First-principles data

Formula  Symmetry  Functional  Remark  Result
SnGeSi  Imm2  PET-OMAD-S (machine-learned potential)  -  average volume per atom 25 A^3/atom
CsKTe  F4̄3m  r2SCAN+D4  -  calculated energy gap 2.3 eV
BaY₂MnO₅  Immm  GGA-PBEsol  -  net magnetization 0.5 μB per atom
CoCu  P6̄m2  GGA-PBEsol  without LO-TO splitting  maximum zone-center phonon frequency (no LO-TO splitting) 277 1/cm